First-principles data

4H-SiC, complex formed by Al on the Si site and Cl on the C site, 4H polytype, charge +1, spin 1/2, on the hexagonal site of C and the hexagonal site of Si, about Cs symmetry, nucleus: Si with 4 C at 1.89 to 1.91 Å and 1 Si at 2.64 Å, 2.64 Å from the atom with the most spin
functional: r2SCAN on HSE06 geometries
remark: rough, as it's sensitive to the k-mesh; the isotropic part lacks core polarization
isotropic ²⁹Si hyperfine coupling a: 2.78 MHz
axial ²⁹Si hyperfine coupling b (A∥ = a + 2b): -1.24 MHz

Si, Cu interstitial, charge 0, spin 1/2, about Td symmetry, nucleus: Si with 4 Si at 2.36 Å, 4.69 Å from the atom with the most spin, mean of 4 alike
functional: PBEsol on HSE06 geometries
remark: probably depends on the cell's size; the isotropic part lacks core polarization
isotropic ²⁹Si hyperfine coupling a: -26.9 MHz
axial ²⁹Si hyperfine coupling b (A∥ = a + 2b): -0.24 MHz